First-principles data

| Formula | Symmetry | Functional | Spectral reflectance R(λ) at 450 nm [%] | Spectral reflectance R(λ) at 550 nm [%] | Spectral reflectance R(λ) at 633 nm [%] | Spectral reflectance R(λ) at 650 nm [%] |
|---|---|---|---|---|---|---|
| Y6SnSb2Te3 | C2/m | r²SCAN+rVV10 | 34 | 34 | 33 | 33 |
| Ca5Rh19P12 | P-62m | r2SCAN | 48 | 51 | 53 | 53 |
| LaGdS2 | R-3m | r2SCAN | 29 | 42 | 67 | 70 |
| Ti3Ir2Zn | P-3m1 | r2SCAN | 47 | 48 | 57 | 57 |
| ZrNiAl-type AlPdEr | - | r2SCAN | 46 | 48 | 50 | 49 |
| monoclinic Rh2Ca3H | C2/c | r2SCAN | 47 | 47 | 46 | 46 |
| tetragonal InTiCo2 | P4/mmm | r2SCAN | 53 | 50 | 53 | 51 |
| AgGa2Sn | C2/c | r2SCAN | 81 | 80 | 81 | 81 |
| rhombohedral Ga2Ag4Ca | R-3m | r2SCAN | 68 | 81 | 84 | 84 |
| Sr2RhAg | P21/m | r2SCAN | 48 | 49 | 50 | 51 |
| cubic AlCo4Ti | F-43m | r2SCAN | 59 | 56 | 62 | 63 |
| orthorhombic AlMn3 | Pmmm | r2SCAN | 51 | 54 | 57 | 58 |
| Ag5InSn2 | I4/mmm | r2SCAN | 76 | 69 | 74 | 75 |
| monoclinic Sc5YP6 | C2/m | r2SCAN | 39 | 40 | 41 | 42 |
| cubic Cu4PdSr | F-43m | r2SCAN | 52 | 55 | 64 | 65 |
| Ru2MoAl | P4/mmm | r2SCAN | 55 | 56 | 57 | 57 |
| YPdPt4Al2 | I4/mmm | r2SCAN | 52 | 52 | 55 | 54 |
| tetragonal CoCePH | P4/nmm | r2SCAN | 38 | 51 | 50 | 49 |
| tetragonal Pd4VTi5 | P4/mmm | r2SCAN | 46 | 52 | 57 | 59 |
| BaSrCa4 | F-43m | r2SCAN | 68 | 73 | 71 | 70 |
| tetragonal Ag5LaCa4 | P4/mmm | r2SCAN | 48 | 64 | 59 | 61 |
| monoclinic GaZn2Cu8 | C2/m | r2SCAN | 48 | 71 | 91 | 92 |
| monoclinic In2AuBa2 | C2/m | r2SCAN | 45 | 42 | 45 | 47 |
| tetragonal SnPd2LaAs | P4/nmm | r2SCAN | 40 | 51 | 49 | 49 |